First-principles data

According to r2SCAN+rVV10, the (11$\bar{1}$) face of K$_{2}$Cd$_{2}$O$_{3}$ (space group P2$_{1}$/c) has a surface energy γ of 0.71 J/m². According to r²SCAN, CoAl3O6 (space group R-3) has a heat of formation of -2.79 eV atom⁻¹. According to r²SCAN, the (110) surface of YPd2Sb (space group Fm-3m) has a work function φ of 3.45 eV. At the r²SCAN level, LaHo$_{2}$Ni$_{2}$ (space group C2/m) (remark: 4f moments left out; the magnetic order is undecided) shows a total magnetic moment per atom of 0.05 μB/atom. At the VASP (PBEsol) level, GaAs–AlAs mixed crystal with 32% AlAs and Zn impurities at a density of 10^17.5 cm⁻³ (growth conditions: 425 °C, anion share 0) (remark: an upper limit) shows a log10 of the number of compensating elementary charges per cm³ of 12. At the VASP (PBEsol with hybrid band edges) level, arsenic-doped WSe$_{2}$ with a dopant concentration of 10^20.25 cm⁻³, grown at 1000 °C and anion share 0.15 shows a common logarithm of the number of holes per cubic centimeter of 19.17, an acceptor transition level relative to the VBM of 0.189 eV, a log10 of the number of compensating elementary charges per cm³ of 13.06 and a μ − μ$_{sat}$ of 0.260 eV. According to r²SCAN, NpAsTe (space group P2$_{1}$/m) has a total magnetic moment per atom of 0.00 μB/atom. At the GGA-PBE level, NbRh (space group P4/mmm) shows a calculated density of 10.24 g/cc, an energy relative to competing phases of -15 meV/atom, a cohesive energy of 6.78 eV atom⁻¹ and a DOS(E$_{F}$) of 0.85 per eV per atom.